First-principles data

| formula | space group | case | functional | remark | result | measured |
|---|---|---|---|---|---|---|
| HfTa2O6 | No. 139 | - | revPBE | - | density of states within about 0.2 eV of the Fermi level 0.978 states/eV per atom | - |
| ordered Hf0.5Zr0.25Ti0.25NBr | No. 42 | - | PBE+D3(BJ) | - | static dielectric constant 23.9 | - |
| rutile GeO2 | P42/mnm | (100) surface, 6.6 Å film | PBE0@PBE | - | calculated smallest direct gap 4.987 eV | bulk GeO2 (rutile, P42/mnm): band gap = 4.6 eV |
| Pt2Si3C3Sn2 | No. 156 | - | vdW-DF-cx | - | density of states within about 0.4 eV of the Fermi level 0.260 states/eV per atom | - |
| ScAuGe | P63mc | In substituting for Au, 1 in 12 | DFT (PBE) | doubtful | density of states within about 0.4 eV of the Fermi level 0.359 states/eV per atom | - |
| zinc-blende GeC | F-43m | P substituting for Ge, 1 in 16 | r2SCAN meta-GGA | - | lattice constant a 4.548 Å; mean distance from the doped site to its 4 nearest neighbours 1.832 Å; change in volume per atom -1.505 % | - |
| HfWO4 | Pc | - | SevenNet-0 (machine-learned potential) | - | shear modulus (Hill average) 40.11 GPa; Young's modulus (Hill average) 110.7 GPa; highest zone-centre vibration of the computed cell 584.6 cm⁻¹; Poisson's ratio (Hill average) 0.380; longitudinal speed of sound in a polycrystal 4.542 km/s; transverse speed of sound in a polycrystal 2.001 km/s | - |
| YF3 | Pnma | (010) surface, 6.9 Å film | DFT (PBE) | - | mean distance to the nearest neighbour 2.220 Å; distance between the film's outermost nuclei 5.913 Å; shortest distance between two atoms 2.184 Å | - |